Relaxed structures from a DFT study of B on C's site at the C core of the 90° Shockley partial in SiC (F-43m)

They can include metastable forms and reference structures, such as a clean host or a free molecule. Learned potentials proposed many of the starting structures, and made any amorphous part.

The defect in the dipole's cell (BC287Si288, charge -1), relaxed in r2SCAN:
576
Lattice="15.0888 -15.1411 0.0158 16.9147 15.1411 -0.0209 0 0 12.3218" pbc="T T T"
Si 17.458 -12.284 0.011
C 12.054 -10.413 0.011
Si 13.836 -9.778 0.01
C 8.442 -7.878 0.017
C 13.823 -7.883 0.007
Si 15.608 -7.254 0.005
C 15.643 -5.364 0.006
C 20.929 -5.38 0.003
Si 22.705 -4.782 0.016
Si 6.6 -4.693 0.011
Si 17.433 -4.733 0.002
C 22.755 -2.899 0.05
C 27.857 -2.916 0.013
C 6.524 -2.803 0.006
C 17.526 -2.844 0.007
Si 2.874 -2.195 0.011
Si 14.033 -2.198 0.001
C 2.616 -0.308 0.033
C 14.293 -0.314 0.002
Si 0.81 0.322 0.005
Si 6.05 0.361 0.017
C 16.278 2.212 -0.003
C 27.269 2.161 0.008
Si 18.081 2.843 -0.007
Si 29.043 2.83 -0.005
Si 12.825 2.897 -0.001
C 18.153 4.736 0
C 23.548 4.69 0.03
C 12.868 4.762 0.005
Si 25.351 5.334 0.005
Si 14.629 5.378 0.002
Si 19.95 5.358 0.004
C 9.344 7.228 0.002
C 14.636 7.255 0.005
C 19.966 7.257 0.002
Si 11.103 7.851 0.02
Si 16.399 7.889 -0.001
Si 21.755 7.89 0.007
C 11.084 9.712 0.048
C 16.364 9.775 -0.004
C 21.73 9.792 -0.004
Si 12.826 10.356 0.007
Si 18.126 10.41 -0.007
C 18.032 12.299 -0.014
Si 14.475 12.907 -0.014
Si 10.914 0.498 0.137
Si 23.543 2.762 0.068
Si 24.522 -2.326 0.17
C 25.059 -0.497 0.61
Si 8.814 0.503 1.165
C 26.593 -0.492 1.319
C 9.409 -2.732 1.448
C 13.053 -12.934 1.548
C 14.738 -10.405 1.549
C 20.031 -10.368 1.53
Si 16.507 -9.77 1.547
C 11.129 -7.885 1.547
C 16.492 -7.884 1.545
C 21.777 -7.883 1.537
Si 12.93 -7.253 1.548
Si 23.549 -7.294 1.55
Si 18.264 -7.249 1.543
C 12.965 -5.352 1.547
C 18.292 -5.368 1.543
C 7.549 -5.295 1.547
Si 20.071 -4.75 1.542
Si 9.367 -4.66 1.508
Si 14.772 -4.729 1.546
C 20.146 -2.866 1.541
C 14.873 -2.836 1.549
Si 11.337 -2.152 1.526
Si 16.691 -2.204 1.541
C 22.17 -0.376 1.49
C 16.933 -0.316 1.527
Si 18.762 0.313 1.496
Si 30.174 0.312 1.513
C 3.261 2.229 1.533
C 13.648 2.218 1.54
C 18.959 2.204 1.528
C 8.449 2.315 1.466
Si 15.426 2.85 1.539
Si 20.795 2.81 1.533
Si 4.983 2.905 1.516
Si 10.202 2.943 1.525
C 15.496 4.737 1.541
C 20.845 4.717 1.544
C 26.243 4.669 1.54
C 10.222 4.788 1.54
Si 6.698 5.403 1.507
Si 11.99 5.379 1.544
Si 17.275 5.369 1.54
C 17.291 7.261 1.54
Si 13.748 7.873 1.547
Si 19.07 7.894 1.54
C 13.716 9.748 1.549
C 19.041 9.79 1.536
Si 15.463 10.396 1.537
Si 20.82 10.433 1.535
C 15.376 12.281 1.526
Si 17.111 12.931 1.525
C 16.889 14.822 1.52
Si 14.814 -12.295 1.551
Si 11.13 -9.803 1.552
Si 7.544 -7.229 1.559
C 23.544 -5.448 1.56
Si 25.292 -4.838 1.625
C 3.825 -2.812 1.556
Si 21.926 -2.272 1.558
Si 26.967 -2.33 1.555
Si 5.61 -2.143 1.568
C 5.336 -0.257 1.613
C 11.756 -0.302 1.588
Si 3.48 0.344 1.564
Si 13.501 0.327 1.558
Si 26.267 2.727 1.553
Si 22.653 5.332 1.568
C 11.991 7.24 1.557
C 22.666 7.257 1.55
C 25.267 -2.994 1.718
C 24.384 2.112 1.658
Si 23.919 0.231 1.871
C 9.092 -0.279 2.893
Si 8.601 -2.104 3.021
C 29.28 -0.335 3.012
Si 21.339 0.272 3.016
Si 27.4 0.263 2.964
Si 7.579 2.947 3.014
C 7.581 4.8 3.042
C 15.715 -12.925 3.089
Si 17.465 -12.285 3.093
C 12.05 -10.421 3.089
C 17.396 -10.402 3.087
Si 13.834 -9.782 3.088
Si 19.151 -9.759 3.081
C 8.441 -7.882 3.096
C 13.823 -7.887 3.086
C 19.133 -7.888 3.082
Si 15.609 -7.255 3.085
Si 20.898 -7.272 3.08
Si 10.236 -7.23 3.084
C 15.645 -5.366 3.084
C 20.904 -5.416 3.084
C 10.255 -5.302 3.071
Si 22.672 -4.844 3.092
Si 12.08 -4.704 3.086
Si 17.434 -4.734 3.082
Si 6.652 -4.636 3.094
C 22.675 -3.018 3.089
C 27.852 -2.903 3.103
C 12.16 -2.806 3.096
C 17.53 -2.846 3.079
C 6.646 -2.668 3.092
Si 2.868 -2.197 3.089
Si 14.02 -2.191 3.09
Si 19.325 -2.223 3.076
C 2.624 -0.306 3.088
C 14.294 -0.308 3.111
C 19.543 -0.331 3.055
Si 0.823 0.324 3.071
Si 10.866 0.344 3.091
Si 16.104 0.325 3.084
C 11.016 2.232 3.059
C 16.284 2.213 3.077
C 21.656 2.164 3.095
C 27.243 2.165 3.066
C 5.822 2.351 3.068
Si 18.086 2.843 3.072
Si 29.031 2.819 3.061
Si 12.791 2.853 3.075
C 12.848 4.732 3.083
C 18.158 4.739 3.078
C 23.545 4.685 3.129
Si 25.351 5.329 3.087
Si 9.344 5.397 3.073
Si 14.619 5.362 3.082
Si 19.955 5.363 3.082
C 9.34 7.248 3.082
C 14.631 7.243 3.085
C 19.976 7.27 3.08
Si 11.108 7.846 3.102
Si 16.396 7.883 3.081
Si 21.77 7.908 3.085
C 11.093 9.697 3.129
C 16.362 9.77 3.077
C 21.762 9.832 3.076
Si 12.827 10.358 3.095
Si 18.124 10.408 3.074
C 18.029 12.297 3.065
Si 14.467 12.916 3.057
Si 6.014 0.501 3.215
Si 23.531 2.758 3.187
Si 24.356 -2.35 3.27
C 23.843 -0.511 3.733
Si 8.106 0.509 4.25
C 22.301 -0.496 4.401
C 26.734 -0.38 4.549
C 8.439 2.317 4.549
C 13.038 -12.937 4.623
Si 14.808 -12.3 4.628
C 14.734 -10.409 4.629
C 20.03 -10.364 4.63
Si 11.148 -9.781 4.63
Si 16.504 -9.773 4.627
C 11.139 -7.872 4.623
C 16.489 -7.887 4.626
C 21.779 -7.881 4.621
Si 18.261 -7.253 4.623
Si 23.549 -7.284 4.638
Si 7.543 -7.23 4.637
Si 12.935 -7.248 4.625
C 12.97 -5.353 4.621
C 18.287 -5.375 4.623
C 23.546 -5.431 4.644
C 7.548 -5.299 4.633
Si 20.064 -4.764 4.625
Si 9.364 -4.663 4.623
Si 14.775 -4.73 4.623
C 20.132 -2.89 4.617
C 3.808 -2.831 4.624
C 14.879 -2.841 4.621
C 9.401 -2.735 4.619
Si 21.908 -2.327 4.606
Si 26.961 -2.275 4.633
Si 16.692 -2.204 4.618
Si 5.575 -2.144 4.629
C 16.935 -0.317 4.619
Si 3.418 0.336 4.647
Si 13.437 0.339 4.647
Si 18.741 0.317 4.601
Si 30.152 0.31 4.571
C 3.254 2.229 4.622
C 13.636 2.22 4.621
C 18.947 2.21 4.615
Si 15.424 2.847 4.617
Si 20.774 2.827 4.618
Si 26.337 2.806 4.639
Si 4.979 2.91 4.62
Si 10.196 2.897 4.597
C 15.493 4.735 4.621
C 20.837 4.729 4.625
C 26.278 4.713 4.622
C 10.218 4.759 4.606
Si 22.646 5.344 4.649
Si 6.7 5.401 4.593
Si 11.984 5.368 4.625
Si 17.274 5.366 4.619
C 11.989 7.232 4.637
C 17.289 7.257 4.62
C 22.663 7.263 4.63
Si 13.747 7.867 4.626
Si 19.069 7.889 4.62
C 13.719 9.74 4.627
C 19.037 9.782 4.614
Si 15.462 10.396 4.615
Si 20.814 10.423 4.614
C 15.375 12.287 4.601
Si 17.112 12.932 4.601
C 16.89 14.825 4.584
Si 25.301 -4.827 4.685
C 25.282 -2.975 4.74
Si 11.294 -2.155 4.651
C 5.163 -0.283 4.682
C 11.575 -0.272 4.694
C 24.556 2.144 4.742
Si 24.985 0.254 4.961
C 7.825 -0.286 5.96
Si 21.51 0.273 6.043
Si 19.326 -2.221 6.147
Si 8.319 -2.138 6.093
C 19.629 -0.333 6.098
C 29.363 -0.338 6.126
Si 27.565 0.262 6.083
C 21.687 2.174 6.13
C 5.873 2.254 6.144
Si 7.588 2.932 6.101
C 7.579 4.784 6.126
Si 9.347 5.38 6.144
C 18.032 12.299 6.146
Si 14.475 12.907 6.141
C 15.708 -12.926 6.171
Si 17.458 -12.284 6.173
C 12.053 -10.414 6.171
C 17.394 -10.398 6.168
Si 13.836 -9.778 6.17
Si 19.149 -9.742 6.163
C 8.442 -7.878 6.178
C 13.822 -7.883 6.167
C 19.137 -7.87 6.163
Si 15.608 -7.254 6.167
Si 20.909 -7.252 6.164
Si 10.24 -7.239 6.165
C 15.642 -5.364 6.165
C 20.929 -5.38 6.167
C 10.271 -5.327 6.151
Si 22.705 -4.781 6.19
Si 6.6 -4.693 6.172
Si 12.09 -4.715 6.162
Si 17.432 -4.733 6.164
C 22.752 -2.895 6.157
C 27.857 -2.917 6.163
C 6.524 -2.803 6.167
C 12.193 -2.824 6.161
C 17.525 -2.845 6.153
Si 2.874 -2.195 6.172
Si 14.033 -2.198 6.163
C 2.615 -0.308 6.193
C 14.293 -0.315 6.164
Si 0.81 0.322 6.165
Si 16.095 0.322 6.152
Si 6.05 0.361 6.177
C 16.278 2.212 6.159
C 27.268 2.16 6.167
C 11.072 2.342 6.153
Si 18.081 2.843 6.156
Si 23.543 2.759 6.227
Si 29.041 2.829 6.155
Si 12.825 2.897 6.161
C 18.153 4.736 6.162
C 23.548 4.688 6.189
C 12.868 4.762 6.166
Si 25.35 5.333 6.166
Si 14.629 5.378 6.164
Si 19.95 5.358 6.166
C 9.345 7.226 6.151
C 14.636 7.255 6.167
C 19.966 7.257 6.163
Si 11.104 7.85 6.178
Si 16.399 7.889 6.161
Si 21.755 7.89 6.168
C 11.085 9.709 6.205
C 16.364 9.775 6.157
C 21.73 9.792 6.157
Si 12.826 10.355 6.165
Si 18.126 10.41 6.154
Si 24.521 -2.331 6.339
Si 10.915 0.498 6.298
C 25.057 -0.499 6.773
Si 8.814 0.503 7.326
C 26.593 -0.493 7.478
C 9.409 -2.732 7.609
C 22.164 -0.348 7.633
C 8.449 2.315 7.626
C 13.051 -12.935 7.708
Si 14.812 -12.296 7.712
C 14.737 -10.406 7.709
C 20.03 -10.372 7.691
Si 11.13 -9.803 7.713
Si 16.505 -9.772 7.708
C 11.13 -7.885 7.708
C 16.489 -7.886 7.706
C 21.776 -7.892 7.697
Si 12.93 -7.253 7.709
Si 18.262 -7.251 7.705
Si 23.551 -7.306 7.704
Si 7.544 -7.229 7.72
C 23.553 -5.479 7.704
C 12.965 -5.353 7.708
C 18.289 -5.371 7.702
C 7.549 -5.295 7.708
Si 9.367 -4.66 7.669
Si 14.773 -4.73 7.707
Si 20.07 -4.749 7.711
C 20.121 -2.865 7.679
C 3.825 -2.812 7.716
C 14.876 -2.837 7.708
Si 21.913 -2.256 7.692
Si 26.973 -2.333 7.71
Si 11.339 -2.152 7.687
Si 16.698 -2.206 7.7
Si 5.609 -2.144 7.729
C 11.757 -0.301 7.75
C 16.937 -0.318 7.687
Si 3.48 0.343 7.725
Si 13.502 0.327 7.72
Si 18.767 0.309 7.659
Si 30.172 0.312 7.673
C 3.259 2.227 7.694
C 13.648 2.219 7.702
C 18.962 2.201 7.689
Si 26.264 2.727 7.714
Si 15.427 2.849 7.701
Si 20.798 2.807 7.694
Si 4.982 2.902 7.677
Si 10.201 2.944 7.685
C 15.495 4.737 7.703
C 20.846 4.715 7.703
C 26.244 4.67 7.7
C 10.221 4.789 7.698
Si 22.654 5.331 7.729
Si 6.697 5.399 7.667
Si 11.988 5.38 7.705
Si 17.275 5.369 7.702
C 11.989 7.241 7.717
C 17.29 7.26 7.702
C 22.667 7.256 7.71
Si 13.745 7.874 7.708
Si 19.07 7.893 7.702
C 13.714 9.75 7.71
C 19.04 9.789 7.697
Si 15.46 10.396 7.698
Si 20.82 10.432 7.696
C 15.373 12.281 7.685
Si 17.109 12.931 7.685
C 16.888 14.822 7.679
Si 25.286 -4.839 7.785
C 5.336 -0.258 7.774
C 24.385 2.114 7.816
C 25.292 -3.002 7.863
Si 23.913 0.23 8.037
C 9.092 -0.278 9.054
Si 27.398 0.263 9.125
C 12.05 -10.421 9.25
C 17.391 -10.408 9.248
Si 13.833 -9.782 9.249
Si 19.146 -9.766 9.242
C 13.823 -7.887 9.247
C 19.123 -7.902 9.243
Si 15.608 -7.256 9.246
Si 20.888 -7.285 9.24
Si 10.236 -7.23 9.245
C 15.644 -5.367 9.245
C 20.883 -5.449 9.244
C 10.256 -5.301 9.232
Si 12.081 -4.704 9.248
Si 17.434 -4.735 9.243
B 22.659 -3.032 9.235
C 17.533 -2.848 9.24
Si 2.866 -2.197 9.25
Si 19.335 -2.228 9.237
Si 8.601 -2.104 9.182
C 2.623 -0.307 9.248
C 19.551 -0.335 9.217
C 29.28 -0.335 9.173
Si 0.821 0.322 9.232
Si 16.108 0.322 9.246
Si 21.35 0.266 9.181
C 11.015 2.234 9.22
C 16.286 2.212 9.238
C 27.242 2.166 9.227
C 5.822 2.349 9.229
Si 18.09 2.84 9.234
Si 29.03 2.819 9.222
Si 7.578 2.945 9.175
Si 12.79 2.854 9.237
C 12.847 4.733 9.244
C 18.159 4.737 9.239
C 7.58 4.796 9.203
Si 25.351 5.33 9.248
Si 9.343 5.395 9.234
Si 14.618 5.363 9.243
Si 19.957 5.36 9.243
C 9.339 7.243 9.243
C 14.629 7.244 9.246
C 19.976 7.268 9.241
Si 16.395 7.883 9.242
Si 21.771 7.907 9.246
C 16.36 9.771 9.238
C 21.762 9.832 9.237
Si 18.123 10.407 9.235
C 18.027 12.296 9.226
Si 14.466 12.916 9.218
C 15.713 -12.928 9.25
Si 17.462 -12.288 9.254
C 8.442 -7.88 9.257
Si 22.668 -4.882 9.25
Si 6.652 -4.636 9.255
C 27.854 -2.902 9.265
C 12.163 -2.806 9.257
C 6.646 -2.668 9.253
Si 14.025 -2.192 9.251
C 14.297 -0.308 9.272
Si 10.865 0.345 9.252
C 21.659 2.165 9.257
Si 23.533 2.758 9.348
C 23.546 4.687 9.29
Si 11.104 7.848 9.263
C 11.089 9.698 9.291
Si 12.821 10.36 9.256
Si 24.364 -2.35 9.433
Si 6.014 0.5 9.376
C 23.849 -0.483 9.899
Si 8.106 0.508 10.411
C 22.31 -0.473 10.585
C 26.739 -0.376 10.713
Si 30.152 0.309 10.732
C 8.438 2.317 10.71
C 16.89 14.824 10.746
C 13.037 -12.938 10.784
Si 14.807 -12.301 10.789
C 14.733 -10.41 10.79
C 20.028 -10.368 10.791
Si 11.149 -9.779 10.791
Si 16.503 -9.775 10.788
C 11.14 -7.871 10.784
C 16.487 -7.889 10.787
C 21.777 -7.889 10.782
Si 18.259 -7.255 10.782
Si 23.55 -7.293 10.804
Si 7.543 -7.23 10.798
Si 12.936 -7.248 10.786
C 23.552 -5.459 10.82
C 12.971 -5.352 10.783
C 18.284 -5.377 10.785
C 7.549 -5.299 10.794
Si 20.065 -4.761 10.777
Si 25.292 -4.822 10.845
Si 9.364 -4.662 10.784
Si 14.776 -4.73 10.784
C 20.11 -2.887 10.798
C 3.807 -2.831 10.785
C 14.883 -2.841 10.784
C 9.402 -2.735 10.78
Si 21.905 -2.324 10.787
Si 26.965 -2.272 10.799
Si 11.296 -2.155 10.811
Si 16.701 -2.206 10.781
Si 5.574 -2.145 10.789
C 5.162 -0.283 10.843
C 16.94 -0.319 10.781
Si 3.418 0.335 10.808
Si 13.438 0.339 10.807
Si 18.748 0.312 10.763
C 3.253 2.227 10.783
C 13.636 2.22 10.781
C 18.95 2.207 10.777
Si 15.424 2.846 10.777
Si 20.778 2.822 10.782
Si 26.339 2.811 10.801
Si 4.978 2.908 10.781
Si 10.195 2.898 10.759
C 15.493 4.735 10.782
C 20.839 4.725 10.788
C 26.281 4.717 10.783
C 10.216 4.761 10.77
Si 22.647 5.343 10.81
Si 6.699 5.397 10.755
Si 11.983 5.37 10.787
Si 17.275 5.365 10.78
C 11.987 7.234 10.799
C 17.289 7.257 10.781
C 22.664 7.263 10.792
Si 13.745 7.868 10.788
Si 19.069 7.888 10.781
C 13.716 9.741 10.789
C 19.036 9.782 10.775
Si 15.46 10.397 10.777
Si 20.814 10.423 10.775
C 15.373 12.287 10.764
Si 17.11 12.932 10.764
C 25.3 -2.971 10.917
C 11.575 -0.271 10.855
C 24.562 2.156 10.909
Si 24.989 0.267 11.119
C 7.825 -0.286 12.122
Si 21.521 0.264 12.205
Si 27.568 0.264 12.244
C 15.708 -12.926 12.332
C 17.395 -10.398 12.329
Si 19.149 -9.742 12.323
C 19.137 -7.87 12.324
Si 20.909 -7.251 12.319
Si 10.241 -7.239 12.325
C 10.271 -5.327 12.312
Si 12.09 -4.715 12.323
C 12.193 -2.824 12.321
Si 19.329 -2.219 12.316
Si 8.319 -2.138 12.254
C 19.632 -0.332 12.267
C 29.364 -0.338 12.289
Si 16.095 0.322 12.312
C 21.689 2.169 12.303
C 5.874 2.254 12.306
C 11.072 2.342 12.314
Si 7.588 2.932 12.263
C 7.579 4.785 12.289
Si 9.346 5.381 12.311
